Task: estimate the r²SCAN+rVV10 result for cubic Br3CaRb.
Answer: lowest optical vibration at Γ 17 cm⁻¹, highest vibration at Γ, with the longitudinal shift 266 cm⁻¹ and mean frequency of the polar vibrations 17 cm⁻¹

Q: What does r2SCAN give for beta-AgBiSe2?
A: The static dielectric constant is 83.5.

Task: estimate the HSE06 result for LiLuS2 [R-3m].
Answer: volume 19.5 Å³ per atom

Q: What does r²SCAN, for one domain at 0 K give for Cl3CsLi2 [#44]?
A: The size of the longitudinal piezoelectric coefficient d along c is 45.2 pC/N.

Q: What does r²SCAN, of the electrons alone, at long wavelengths give for BiI2S2Sb [#31]?
A: The refractive index is 2.838 and the birefringence is 0.855.

Task: estimate the r2SCAN result for hexagonal antiperovskite Ba3NSb [#194].
Answer: electronic permittivity by r2SCAN 9.01

Task: estimate the HSE06 result for yellow-phase I3RbSn.
Answer: computed band gap 2.58 eV

Q: What does r²SCAN+rVV10 give for AgCsF6 [#166]?
A: The net magnetic moment is 0.00 μB per atom.